Simulation summary

Within r²SCAN, Sr2Au4InGe3 (strontium gold indium germanide) (P-4m2, no. 115) is found to have a Sr 4d partial density of states at the Fermi level per eV per Sr atom of 0.37, an Au 5d partial density of states at the Fermi level per eV per Au atom of 0.12, an In 5s partial density of states at the Fermi level per eV per In atom of 0.093, an In 5p partial density of states at the Fermi level per eV per In atom of 0.41, a Ge 4s partial density of states at the Fermi level per eV per Ge atom of 0.053 and a Ge 4p partial density of states at the Fermi level per eV per Ge atom of 0.51. Within r²SCAN, URuAl intermetallic (P-62m, no. 189) is found to have a net spin moment of 0.7 μ_B/atom. V2Ni6Ir (C2/m) was studied in r²SCAN, where its minimum vanadium–nickel bond distance d_min equals 2.44 angstrom, its first-neighbor distance r(Ni–Ni) equals 2.47 angstrom and its minimum nickel–iridium bond distance d_min equals 2.53 angstrom. Within r2SCAN+rVV10, KGdGeSe4 (P21, no. 4) is found to have a ⟨μ_spin(Gd)⟩ including induced moments of 7 μ_B.